DFT results

According to DFT (r2SCAN), rhombohedral lithium neodymium selenide (LiNdSe₂) (space group R-3m, rhombohedral) (remark: doubtful: the cells may be in different spin or electronic states, so their differences needn't come from the stated change) has a formation energy from the elements of -1.9 eV atom⁻¹.
At the MACE-MPA-0 (machine-learned potential) level, Na2YSbTe4 (space group P2/m) shows a formation energy from the elements of -0.9 eV atom⁻¹.
According to OFR2, orthorhombic TaRh₅ intermetallic (space group Cmmm, orthorhombic) (remark: doubtful: it includes the strain energy of another functional's geometry) has a formation energy from the elements of -0.4 eV atom⁻¹.
At the DFT (r2SCAN) level, ScCrO4 (space group I41/amd) (started as I41/amd) shows a formation energy from the elements of -2.7 eV atom⁻¹.